Calculated properties

zirconium tin platinum selenide (Zr2SnPtSe8), isolated sheet, uniaxial ε = +1.6% along the shortest lattice translation; DFT (LDA); electron affinity: 5.40 eV
ZrO2 (P42/nmc), -1.2% biaxial strain in the (110) plane; DFT-PBE; energy relative to the unstrained cell: 4.239 meV/atom; mean in-plane stress, positive in tension: -4.657 GPa
SiGe (P3m1); PET-MAD-S 1.6 (machine-learned potential); bulk modulus: 79 GPa
Ba3Cr2O5F2 (I4/mmm); PBE+U; formation energy: -3.04 eV/atom
Ba3Ti2SnO9 (Pmm2), -0.8% uniaxial strain along [100]; DFT-PBE; lattice constant a: 4.044 Å; lattice constant b: 12.18 Å; lattice constant c: 4.213 Å; density: 6.163 g/cm³; mean distance to the nearest neighbour: 2.131 Å; shortest distance from Sn to its first shell of neighbours: 2.022 Å
Zn2SSe (R3m); SCAN; computed smallest direct gap: 2.014 eV
indium gallium antimonide (InGaSb2) (Cm); DFT-PBEsol; volume: 31.6 Å³/atom
Sb2Se2Te, isolated sheet, -0.8% in-plane biaxial strain; PBE+D3(BJ) (remark: doubtful); electron affinity: 4.39 eV
Mg3Zn3S5Se (P3m1), -1.5% [11-20] uniaxial strain; DFT (r2SCAN); mean transverse strain: 0.457 %
GeSiN2O (P2_1), ε_biax = +2.25% in the (100) plane, all other strains zero; DFT-PBE; hole mass (harmonic mean over directions): 4.679 m_e; mean in-plane stress, positive in tension: 5.833 GPa
BaCaZr2O6 (P4/mmm); DFT-PBE; volume: 14.8 Å³/atom
Ba-Pb compound BaPb3 (Pm-3m); MACE-MPA-0 (machine-learned potential); volume: 34.4 Å³/atom
barium cadmium tin oxide (BaCdSn2O6) (R3); DFT-PBE; volume: 15.1 Å³/atom
GdZn (Pm-3m), at 4 GPa; DFT (LDA); spin polarisation near the Fermi level: 5.76 %; largest spin moment on one atom: 7.048 μB
SnSiO4 (P2_1), +3.6% [100] uniaxial strain; MACE-MPA-0 (machine-learned potential); volume: 16.1 Å³/atom
GeH (P4_2/mmc); DFT-PBE; density of states within about 0.2 eV of the Fermi level: 0.284 states/eV per atom; mean Fermi velocity: 11.31 10⁵ m/s